DFT results

PW91 run on ordered Sn0.25Si0.75 (space group Fmm2) finished: formation energy from the elements = 0.20 eV/atom
DFT-r2SCAN run on (100)-oriented Cd3Hg2SeTe4 surface (space group I-4m2), 7.0 Å thick finished: CBM depth below vacuum = 4.09 eV
r2SCAN+rVV10 run on sodium iron arsenide (space group P4/nmm) finished: N(E) within ~0.4 eV of E_F = 0.523 states/eV per atom
PET-OMat-S (machine-learned potential) run on Li6AgZn (space group R-3m) finished: formation energy from the elements = -0.14 eV/atom